When rhombohedral Cd$_{4}$HgS$_{3}$Se$_{2}$ (R3m) is calculated with DFT-PBEsol (remark: doubtful: the gap is so narrow that the bands may be inverted), the conduction-band effective mass is 0.04 mₑ. When a neutral Ta vacancy in TaWSe4 (P-6m2) (24-atom cell, from the pure elements) is calculated with r2SCAN+rVV10, the E$_{form}$ is 4.09 eV.